Computed values

## Si-segregated Rh(111)/TiN(001) coincidence interface, one solute atom per 1.00 nm², matched at 16:11 surface cells, rotated by 4.3°, TiN strained by 2.4% and -0.8%
DFT (PBEsol) results
remark: not checked against measurements; an idealized interface, with no sites tried inside the TiN
segregation energy at the preferred site with respect to the substitutional position in bulk Rh (negative = exothermic): -0.27 eV

## Mo at the coincidence interface of Rh(111) with two sheets of graphene, substituting on the most open Rh site, one solute atom per 0.81 nm², matched at 13:16 surface cells, rotated by 13.9°, graphene strained by -1.6% and -1.6%
r2SCAN+rVV10 results
remark: not checked against measurements; an idealized interface, with no sites tried inside the graphene
segregation energy relative to a substitutional site in bulk Rh (negative = favorable segregation): 0.50 eV